## NaCl-type LuS, temperature: 1800, phases: crystal
r2SCAN meta-GGA results
AIMD crystal volume at 1800 K: 20.94 A^3/atom

## La-Pt compound LaPt5 [P6/mmm, #191], temperature: 1800, phases: crystal
r2SCAN meta-GGA results
AIMD crystal volume at 1800 K: 19.81 A^3/atom